Computed values

At the rev-vdW-DF2 level, the conversion of adsorbed MoO2Br2 and adsorbed SiCl3 into adsorbed MoO2Br and adsorbed SiBrCl3 on Si-terminated tetragonal MoSi2(112) (remark: further bonds break past the saddle) shows a Mo-Br distance in the transition state (breaking bond) of 3.60 Å, a Br-Si distance in the transition state (forming bond) of 2.72 Å, a magnitude of the transition state's imaginary frequency (rigid slab) of 158 cm-1, a net Bader charge on the adsorbate in the transition state of -2.49 e and a zero-point correction to the forward barrier of -0.02 eV.
At the rev-vdW-DF2 level, the reaction MoO2Br2* + B* → MoO2Br* + BBr* on Mo(110) shows a Mo-Br distance in the transition state (breaking bond) of 3.27 Å, a Br-B distance in the transition state (forming bond) of 2.55 Å, a magnitude of the transition state's imaginary frequency (rigid slab) of 61 cm-1, a net Bader charge on the adsorbate in the transition state of -2.87 e and a zero-point correction to the forward barrier of -0.02 eV.
According to rev-vdW-DF2, Mo(NH3)Br* → Mo(NH3)* + Br* on the Mo/N-terminated β-Mo2N(001) surface has a Mo-Br distance in the transition state (breaking bond) of 3.26 Å, a magnitude of the transition state's imaginary frequency (rigid slab) of 38 cm-1, a net Bader charge on the adsorbate in the transition state of -0.26 e and a zero-point correction to the forward barrier of -0.01 eV.